DFT results

- amorphous SiO2 with a surface OH density of 4.1 nm⁻², band of the Si-O stretch of OH bonded to Si (mixed with the motion of the slab's own bonds; the higher in wavenumber of 2 such; one mode per cell) at the reacting site before the step O-H* + SiCl4 → O-SiCl3* + HCl, cell area 1.5 nm²: DFT-PBEsol (remark: such values missed their lab check in r2SCAN+rVV10; one small patch, and a learned potential made the glass) harmonic vibrational frequency 944 cm⁻¹
- (2×1) phase of H-covered Si(001), band of the rock of GeH2 bonded to two Si (one mode per cell) at the reacting site before the step H* + H* → H2(g) (with one atom from each of two neighbouring top atoms that aren't dimerised (GeH-H and GeH-H); each site atom also has an outer H), cell area 2.4 nm²: rev-vdW-DF2 (remark: less sure, as it couples to atoms that were held) harmonic vibrational frequency 370 cm⁻¹